Computed values

V4Co3Os [Im-3m] | RPA@PBEsol (remark: doubtful: it includes the strain energy of another functional's geometry) | mixing enthalpy with respect to Pm-3m VCo and Pm-3m VOs -24.34 meV/atom